{"compound": "Sr0.5Pb0.5TiO3/K0.5Na0.5TaO3 on SrTiO3(001)", "method": "a dielectric-dependent hybrid+SOC", "valence-band offset (Sr0.5Pb0.5TiO3 minus K0.5Na0.5TaO3) [eV]": 1.351, "calculated band gap E_g of Sr0.5Pb0.5TiO3 [eV]": 2.535, "calculated band gap E_g of K0.5Na0.5TaO3 [eV]": 4.009}
{"compound": "In0.6875Al0.3125P0.875Sb0.125/MgS0.25Se0.4375Te0.3125 heterostructure, (110) orientation, at the in-plane lattice constant of InP", "method": "HSE06+SOC", "valence-band offset (In0.6875Al0.3125P0.875Sb0.125 minus MgS0.25Se0.4375Te0.3125) [eV]": 0.867, "calculated band gap E_g of In0.6875Al0.3125P0.875Sb0.125 [eV]": 1.454, "calculated band gap E_g of MgS0.25Se0.4375Te0.3125 [eV]": 2.831}